r²SCAN run on triclinic Pd₂RhSe₄ (P1̄) finished: main component V_zz of the EFG tensor at Rh = 2.98 ×10²¹ V/m², EFG asymmetry parameter η at the Rh site = 0.75
r²SCAN run on SrZnIn2 (Cmcm) finished: main component V_zz of the EFG tensor at Sr = 0.86 ×10²¹ V/m², EFG asymmetry parameter η at the Sr site = 0.27, Sr quadrupolar coupling magnitude = 6.38 MHz, max. NQR freq. (Sr) = 1.06 MHz, main component V_zz of the EFG tensor at Zn = -1.91 ×10²¹ V/m², EFG asymmetry parameter η at the Zn site = 0.52
r²SCAN+U run on tetragonal Sr₂Pb₂DyCu₃O₈ (P4/mmm) finished: main component V_zz of the EFG tensor at Sr = -1.15 ×10²¹ V/m², EFG asymmetry parameter η at the Sr site = 0.00, Sr quadrupolar coupling magnitude = 8.51 MHz, max. NQR freq. (Sr) = 1.42 MHz, main component V_zz of the EFG tensor at Pb = -62.6 ×10²¹ V/m², EFG asymmetry parameter η at the Pb site = 0.00
r²SCAN run on NaTlCdF6 (P42nm) finished: main component V_zz of the EFG tensor at Na = 0.62 ×10²¹ V/m², EFG asymmetry parameter η at the Na site = 0.38, Na quadrupolar coupling magnitude = 1.56 MHz, max. NQR freq. (Na) = 0.800 MHz, main component V_zz of the EFG tensor at Tl = 10.8 ×10²¹ V/m², EFG asymmetry parameter η at the Tl site = 0.62
r²SCAN run on Tb2Sn2O7 (Fd-3m) finished: main component V_zz of the EFG tensor at Sn = 9.32 ×10²¹ V/m², EFG asymmetry parameter η at the Sn site = 0.00
r²SCAN+rVV10 run on triclinic C₂₀H₁₅OPS₂ (P1̄) finished: main component V_zz of the EFG tensor at P = 1.37 ×10²¹ V/m², EFG asymmetry parameter η at the P site = 0.46, main component V_zz of the EFG tensor at O = 8.73 ×10²¹ V/m², EFG asymmetry parameter η at the O site = 0.08, O quadrupolar coupling magnitude = 5.40 MHz, max. NQR freq. (O) = 1.62 MHz
r²SCAN+rVV10 run on triclinic C₉H₉N₅O (P1̄) finished: main component V_zz of the EFG tensor at O = -13.2 ×10²¹ V/m², EFG asymmetry parameter η at the O site = 0.64, O quadrupolar coupling magnitude = 8.18 MHz, max. NQR freq. (O) = 2.30 MHz
r²SCAN+rVV10 run on hexagonal Sr₂Au₂SbP (P6̄m2) finished: main component V_zz of the EFG tensor at Sr = -0.01 ×10²¹ V/m², main component V_zz of the EFG tensor at Sb = -14.7 ×10²¹ V/m², EFG asymmetry parameter η at the Sb site = 0.00, Sb quadrupolar coupling magnitude = 192 MHz, max. NQR freq. (Sb) = 57.7 MHz, main component V_zz of the EFG tensor at P = -8.82 ×10²¹ V/m²
r²SCAN run on LaPdCuSi2 (I-4m2) finished: main component V_zz of the EFG tensor at Si = 1.81 ×10²¹ V/m², EFG asymmetry parameter η at the Si site = 0.19
r²SCAN run on hexagonal FrGdO₂ (P6₃/mmc) finished: main component V_zz of the EFG tensor at O = 0.152 ×10²¹ V/m², EFG asymmetry parameter η at the O site = 0.07, O quadrupolar coupling magnitude = 0.094 MHz, max. NQR freq. (O) = 0.028 MHz
r²SCAN run on Sc2AgGa2 (P4/mbm) finished: main component V_zz of the EFG tensor at Ga = -6.78 ×10²¹ V/m², EFG asymmetry parameter η at the Ga site = 0.28, Ga quadrupolar coupling magnitude = 28.0 MHz, max. NQR freq. (Ga) = 14.2 MHz
r²SCAN+rVV10 run on monoclinic AgMgGaSe₃ (Cm) finished: main component V_zz of the EFG tensor at Ag = -2.59 ×10²¹ V/m², EFG asymmetry parameter η at the Ag site = 0.74, main component V_zz of the EFG tensor at Mg = -0.51 ×10²¹ V/m², EFG asymmetry parameter η at the Mg site = 0.93, Mg quadrupolar coupling magnitude = 2.47 MHz, max. NQR freq. (Mg) = 0.661 MHz
r²SCAN run on tetragonal EuMgPb₂ (P4/mmm) finished: main component V_zz of the EFG tensor at Eu = -1.82 ×10²¹ V/m², EFG asymmetry parameter η at the Eu site = 0.00, Eu quadrupolar coupling magnitude = 39.8 MHz, max. NQR freq. (Eu) = 11.9 MHz, main component V_zz of the EFG tensor at Mg = 0.21 ×10²¹ V/m², EFG asymmetry parameter η at the Mg site = 0.00
r²SCAN run on hexagonal NbMoCo₆ (P6̄m2) finished: main component V_zz of the EFG tensor at Nb = -2.00 ×10²¹ V/m², EFG asymmetry parameter η at the Nb site = 0.00, Nb quadrupolar coupling magnitude = 15.5 MHz, max. NQR freq. (Nb) = 2.58 MHz, main component V_zz of the EFG tensor at Mo = -2.15 ×10²¹ V/m², EFG asymmetry parameter η at the Mo site = 0.00
r²SCAN run on Bi14O20(SeO4) (P1) finished: main component V_zz of the EFG tensor at Se = -1.31 ×10²¹ V/m², EFG asymmetry parameter η at the Se site = 0.36
r²SCAN run on tetragonal TiMnAl₆ (P4/mmm) finished: main component V_zz of the EFG tensor at Ti = -2.13 ×10²¹ V/m², EFG asymmetry parameter η at the Ti site = 0.00, Ti quadrupolar coupling magnitude = 12.7 MHz, max. NQR freq. (Ti) = 2.73 MHz, main component V_zz of the EFG tensor at Mn = -3.20 ×10²¹ V/m², EFG asymmetry parameter η at the Mn site = 0.00
r²SCAN run on hexagonal UNi₂Al₃ (P6/mmm) finished: main component V_zz of the EFG tensor at Ni = -0.43 ×10²¹ V/m², EFG asymmetry parameter η at the Ni site = 0.12, Ni quadrupolar coupling magnitude = 1.68 MHz, max. NQR freq. (Ni) = 0.844 MHz, main component V_zz of the EFG tensor at Al = -1.63 ×10²¹ V/m², EFG asymmetry parameter η at the Al site = 0.17
r²SCAN+rVV10 run on La4Te7 (P-42m) finished: main component V_zz of the EFG tensor at La = 5.64 ×10²¹ V/m², EFG asymmetry parameter η at the La site = 0.22, La quadrupolar coupling magnitude = 28.1 MHz, max. NQR freq. (La) = 5.99 MHz
r²SCAN run on tetragonal Ca₂MgGa₇ (P4̄m2) finished: main component V_zz of the EFG tensor at Ca = 0.96 ×10²¹ V/m², EFG asymmetry parameter η at the Ca site = 0.96, Ca quadrupolar coupling magnitude = 0.944 MHz, max. NQR freq. (Ca) = 0.182 MHz, main component V_zz of the EFG tensor at Mg = -1.34 ×10²¹ V/m², EFG asymmetry parameter η at the Mg site = 0.00
r²SCAN run on tetragonal Mg₈RhIn₅ (I4̄) finished: main component V_zz of the EFG tensor at Rh = -1.02 ×10²¹ V/m², EFG asymmetry parameter η at the Rh site = 0.00
r²SCAN run on Ag2MgGeS4 (I-4) finished: main component V_zz of the EFG tensor at Mg = -0.31 ×10²¹ V/m², EFG asymmetry parameter η at the Mg site = 0.00, Mg quadrupolar coupling magnitude = 1.51 MHz, max. NQR freq. (Mg) = 0.453 MHz, main component V_zz of the EFG tensor at Ge = -0.195 ×10²¹ V/m², EFG asymmetry parameter η at the Ge site = 0.00
r²SCAN run on monoclinic CrNiRu₃ (P2₁/m) finished: main component V_zz of the EFG tensor at Cr = -1.18 ×10²¹ V/m², EFG asymmetry parameter η at the Cr site = 0.63, Cr quadrupolar coupling magnitude = 4.29 MHz, max. NQR freq. (Cr) = 2.28 MHz, main component V_zz of the EFG tensor at Ni = -0.75 ×10²¹ V/m², EFG asymmetry parameter η at the Ni site = 0.61
r²SCAN+rVV10 run on monoclinic FrGaS₂ (C2/c) finished: main component V_zz of the EFG tensor at Fr = 15.5 ×10²¹ V/m², EFG asymmetry parameter η at the Fr site = 0.16, main component V_zz of the EFG tensor at Ga = -1.63 ×10²¹ V/m², EFG asymmetry parameter η at the Ga site = 0.02, Ga quadrupolar coupling magnitude = 6.75 MHz, max. NQR freq. (Ga) = 3.37 MHz
r²SCAN run on orthorhombic Ti₄Al (Imma) finished: main component V_zz of the EFG tensor at Al = -0.24 ×10²¹ V/m², EFG asymmetry parameter η at the Al site = 0.27, Al quadrupolar coupling magnitude = 0.849 MHz, max. NQR freq. (Al) = 0.251 MHz
r²SCAN run on monoclinic Ag₃OsCl₂F₆ (C2/m) finished: main component V_zz of the EFG tensor at Cl = -7.74 ×10²¹ V/m², EFG asymmetry parameter η at the Cl site = 0.99, Cl quadrupolar coupling magnitude = 15.3 MHz, max. NQR freq. (Cl) = 8.81 MHz
r²SCAN+rVV10 run on KPdNpSe3 (Cmcm) finished: main component V_zz of the EFG tensor at K = 0.38 ×10²¹ V/m², EFG asymmetry parameter η at the K site = 0.61, K quadrupolar coupling magnitude = 0.561 MHz, max. NQR freq. (K) = 0.297 MHz
r²SCAN run on monoclinic AgIn(HPO₄)₂ (P2₁/c) finished: main component V_zz of the EFG tensor at Ag = 9.24 ×10²¹ V/m², EFG asymmetry parameter η at the Ag site = 0.83, main component V_zz of the EFG tensor at In = -2.45 ×10²¹ V/m², EFG asymmetry parameter η at the In site = 0.32, In quadrupolar coupling magnitude = 45.7 MHz, max. NQR freq. (In) = 7.56 MHz
r²SCAN run on monoclinic RbLi₇Si₂O₈ (C2/m) finished: main component V_zz of the EFG tensor at Rb = 2.16 ×10²¹ V/m², EFG asymmetry parameter η at the Rb site = 0.54, Rb quadrupolar coupling magnitude = 6.98 MHz, max. NQR freq. (Rb) = 3.66 MHz
r²SCAN run on orthorhombic Mg₈RuSn₂ (Immm) finished: main component V_zz of the EFG tensor at Ru = -6.41 ×10²¹ V/m², EFG asymmetry parameter η at the Ru site = 0.66, Ru quadrupolar coupling magnitude = 71.3 MHz, max. NQR freq. (Ru) = 20.0 MHz, main component V_zz of the EFG tensor at Sn = -7.27 ×10²¹ V/m², EFG asymmetry parameter η at the Sn site = 0.20
r²SCAN+rVV10 run on Pb(SH)Br (C2/m) finished: main component V_zz of the EFG tensor at S = 11.7 ×10²¹ V/m², EFG asymmetry parameter η at the S site = 0.10, S quadrupolar coupling magnitude = 19.6 MHz, max. NQR freq. (S) = 9.81 MHz, main component V_zz of the EFG tensor at Br = 11.0 ×10²¹ V/m², EFG asymmetry parameter η at the Br site = 0.01
r²SCAN+rVV10 run on TlCuPaSe4 (P21/m) finished: main component V_zz of the EFG tensor at Tl = -9.00 ×10²¹ V/m², EFG asymmetry parameter η at the Tl site = 0.28, main component V_zz of the EFG tensor at Cu = -3.97 ×10²¹ V/m², EFG asymmetry parameter η at the Cu site = 0.59, Cu quadrupolar coupling magnitude = 21.1 MHz, max. NQR freq. (Cu) = 11.2 MHz
r²SCAN run on tetragonal Y₂Ni₄InSn₃ (P4̄m2) finished: main component V_zz of the EFG tensor at Y = 1.89 ×10²¹ V/m², EFG asymmetry parameter η at the Y site = 0.51, main component V_zz of the EFG tensor at In = -5.96 ×10²¹ V/m², EFG asymmetry parameter η at the In site = 0.00, In quadrupolar coupling magnitude = 111 MHz, max. NQR freq. (In) = 18.6 MHz